Computed values

r²SCAN+rVV10 shifted to the HSE06 gap run on NaCrP2Se6 (space group C2) finished: calculated absorption threshold measured from the band-gap energy = 0.15 eV, photon energy at which the direct absorption coefficient reaches 10 μm⁻¹ = 2.59 eV, α_direct at λ = 589 nm = 1.3 per μm, η_max of an ideal 0.5 μm thick solar cell (direct transitions only) = 18.9 %
r2SCAN meta-GGA run on LaPtCuGe2 (space group P4/nmm) finished: real permittivity ε′ at 633 nm = 1.2, imaginary part of the dielectric constant at a wavelength of 633 nm = 14
r2SCAN meta-GGA run on MnCu5Sn2 (space group P4/mmm) finished: cell volume per atom = 14.5 A^3/atom
r2SCAN meta-GGA run on Ca2YAg2Al7 (space group R-3m) finished: average volume of calcium atoms by Bader partitioning = 14.2 Å³, average volume of yttrium atoms by Bader partitioning = 17.6 Å³, average volume of silver atoms by Bader partitioning = 25.1 Å³, average volume of aluminum atoms by Bader partitioning = 20.3 Å³
r2SCAN meta-GGA run on YRuIrGe2 (space group I-4m2) finished: real permittivity ε′ at 633 nm = 5.2, imaginary part of the dielectric constant at a wavelength of 633 nm = 15
r²SCAN+rVV10 run on LaO (space group Fddd) finished: ΔHf = -3.06 eV/atom
r2SCAN meta-GGA run on Mn2NbAl (space group P4/mmm) finished: ρλ along the worst axis = 15.4 ×10⁻¹⁶ Ω m², current spin polarization = 42 %
r2SCAN meta-GGA run on CuScSnTe2Se (space group Cmcm) finished: energy separation between the two highest valence bands = 0.02 eV
r2SCAN meta-GGA run on ordered Cs0.5Na0.5HgF4 (space group P-1) finished: electron DOS mass mde = 17 m₀, 300 K effective density of conduction-band states NC = 1.8e+21 per cm³, E(next same-spin CB) − E(lowest CB) = 2.97 eV, hole eff. mass = 20 m₀, density of states effective mass of holes = 19 m₀, Nv at room temperature = 2.1e+21 per cm³
r2SCAN meta-GGA run on AcPdGa (space group P-6m2) finished: mean Bader effective charge QB of Ac = 1.65 e, mean Bader effective charge QB of Pd = -1.18 e, mean Bader effective charge QB of Ga = -0.47 e
r²SCAN+rVV10 run on C6H11N2O4P (space group P-1) finished: electron effective mass m* = 6.70 m₀
r2SCAN meta-GGA run on La5Mg8Si8 (space group C2/m) finished: ρλ along the worst axis = 147 ×10⁻¹⁶ Ω m²